Q: What does DFT (PBEsol) give for LiCd2GaS4 (#82) (on the lattice of LiCd2GaSe4)?
A: The B_0 is 27 GPa.

Q: What does DFT (r2SCAN) give for Ti5In3 (#65)?
A: The B_0 is 108 GPa.

Q: What does DFT (r2SCAN) give for Fe7Co3PdNi3 (P4mm) (remark: doubtful: it relaxed to a cell whose proportions differ from the given one's by over 8%)?
A: The B_0 is 191 GPa.

Task: estimate the PET-OMat-S (machine-learned potential) result for CrNb2CN2 (I4/mmm).
Answer: B_0 224 GPa

Task: estimate the PET-OMat-S (machine-learned potential) result for LaPt5As (#123).
Answer: B_0 151 GPa

Q: What does DFT (PBEsol) give for ScCo2Ga4 (#166) (on the lattice of ScIr2Ga4)?
A: The B_0 is 78 GPa.

Task: estimate the DFT (r2SCAN) result for KScSSe (R3m).
Answer: B_0 49 GPa

Q: What does DFT (r2SCAN) give for CdPb4Se3Te2 (#8)?
A: The B_0 is 49 GPa.